Calculated properties

Sc4Si2N [I4/mmm], (001) surface
functional: BEEF-vdW, on RPBE's structures
adsorption energy of O by BEEF-vdW: -1.34 eV

SrLaAl₃O₇ [Cmm2]
functional: DD-r2SCANH with spin-orbit coupling
excess of the least direct gap over the band gap by DD-r2SCANH: 0.18 eV

(101̄0)-oriented WRu₃ surface [P6̄m2]
functional: r2SCAN+rVV10
surface energy: 3.28 J/m2

fergusonite LaNbO4 [C2/c], (010) surface
functional: r²SCAN
ionization potential: 7.15 eV

Cu₂MnTe₃ [P2₁/m]
functional: r2SCAN+rVV10
formation energy: -0.23 eV/atom

BaSrMgTeO₆ [F4̄3m]
functional: r²SCAN
magnetic moment: 0.00 μB/atom

Mo6Co7 [R-3m]
functional: r²SCAN
bulk modulus: 236 GPa

Si₂Se [Cmcm], Mgᵢ
functional: the study of a defect (r2SCAN+rVV10, against HSE06's band edges)
defect's formation energy in mid-gap, under the growth that favours it: 2.43 eV
interstitial's formation energy in mid-gap, from its element: 0.15 eV

(113̄)-oriented double perovskite Y₂NiRuO₆ surface
functional: r²SCAN
surface energy: 1.47 J/m2

Ti₂V₂C₃ [C2/m]
functional: r²SCAN
elongation of the equilibrium shape: 1.04
flatness of the equilibrium shape: 1.04
share of the equilibrium shape on its main form of face: 64.1 %
mean surface energy of the equilibrium shape: 2.23 J/m²
formation energy of a 5 nm particle: -0.601 eV per atom
sphericity of the equilibrium shape: 0.83

Co₂MnSn [Fm3̄m], elements: metals
functional: r²SCAN
energy of the cheapest swap of two unlike atoms: 0.79 eV

Y₄PtCu₃ [Pmm2]
functional: LDA
density: 7.58 g/cm³
energy above competing phases: 8 meV/atom
states at Fermi level: 0.70 per eV per atom